Simulation summary

When USSe (Pnma) is calculated with DFT-HSE06, the average DOS within approximately ±0.4 eV of the Fermi level is 0.040 states/eV per atom, the spin polarization near the Fermi level is 67.07 % and the largest local spin magnetic moment μ_spin is 1.867 μB.

When O_{Cl} (next to 1 Au) in AuCuCs₂Cl₆ (I4/mmm) (on 1 of 18 sublattice sites) is calculated with DFT-r2SCAN, the substitution energy is 1.3 eV.